crystal; symmetry; functional; density of states within about 0.2 eV of the Fermi level [states/eV per atom]; spin polarisation near the Fermi level [%]; largest spin moment on one atom [μB]
TiVO4; Cmmm; revTPSS; 0.469; 99.99; 0.979